At the PBEsol level, a sheet of GeSb2Te4 (+0.75% biaxial strain in its plane) (remark: doubtful) shows an ionization energy of 5.12 eV.
At the TPSS level, PdAu (R-3m, no. 166) ((10-10) biaxial strain, ε = +3.6%) shows a theoretical band gap of 0.00 eV.